Simulation summary

* Ge(001)-2x1:F, reaction H2(g) + F* → H* + HF(g) (exchange with a surface group; the two bonds swap partners) at a surface Ge atom, A = 2.56 nm² per surface cell: RPBE//r2SCAN+rVV10 (remark: not checked against measurements) Ea (relative to the adsorbed state) 1.51 eV, relative energy of the transition state (zero = separated reactants) 1.62 eV, reverse barrier from the adsorbed products 1.67 eV, overall kinetic barrier for reaction and desorption (largest cumulative climb between any state and a later one) 1.62 eV
* OH-terminated α-cristobalite SiO2(101) with 4.9 OH nm⁻² as single silanols, reaction O-Hf(OiPr)3* → O-HfH(OiPr)2* + Me2C=O (β-hydride elimination; following O-H* + Hf(OiPr)4 → O-Hf(OiPr)3* + iPrOH; the grafted Hf is bonded to one O and one OH of the surface), in-plane supercell area of 1.63 nm²: RPBE//r2SCAN+rVV10 (remark: not checked against measurements) energy barrier 1.81 eV, reverse barrier from the adsorbed products 0.10 eV, overall kinetic barrier (largest E_later − E_earlier over all pairs of states, counting desorption) 1.86 eV